CdO3Zn2 [I-4m2]
functional: MACE-MPA-0 (machine-learned potential)
energy of formation: -1.41 eV/atom

Ag3InSn2 [P6/mmm]
functional: HSE
remark: doubtful: it includes the strain energy of another functional's geometry
energy of formation: 0.08 eV/atom

Au7Ca2LuP3 [I-4m2]
functional: SG4
energy of formation: -0.55 eV/atom

GaN4Sb3 [P3m1]
functional: PBEsol+D3(BJ)
remark: doubtful: it includes the strain energy of another functional's geometry
energy of formation: 0.41 eV/atom

I5RbZn2 [C2]
functional: WC
energy of formation: -1.06 eV/atom

Na2BrI [P4/mmm]
functional: RPA@r2SCAN
remark: doubtful: it includes the strain energy of another functional's geometry
energy of formation: -1.79 eV/atom

CuLaSi [P4/nmm]
functional: r²SCAN
energy of formation: -0.61 eV/atom

AuAgSn4 [P4/mmm]
functional: r2SCAN-L
remark: doubtful: it includes the strain energy of another functional's geometry
energy of formation: 0.07 eV/atom

Mo2Ru5Ti3 [P4/mmm]
functional: MACE-MPA-0 (machine-learned potential)
energy of formation: -0.37 eV/atom

MnZn12 [Im-3]
functional: PET-OMat-S (machine-learned potential)
energy of formation: 0.04 eV/atom

HfW3N4 [C2/m]
functional: vdW-DF-cx
energy of formation: -0.92 eV/atom

Ni2Sc7Te2 [Imm2]
functional: GGA-PBEsol
energy of formation: -0.67 eV/atom

HfZrSe3Te [Pm]
functional: HSE
remark: doubtful: it includes the strain energy of another functional's geometry
energy of formation: -1.42 eV/atom

FeRh4 [R-3m]
functional: GGA-PBEsol
remark: doubtful
energy of formation: 0.01 eV/atom

CaLaTe4Y2 [P2/m]
functional: r2SCAN+SOC
remark: doubtful: it includes the strain energy of another functional's geometry
energy of formation: -1.69 eV/atom

BaO6PdSe2 [C2/c]
functional: SevenNet-l3i5 (machine-learned potential)
energy of formation: -1.30 eV/atom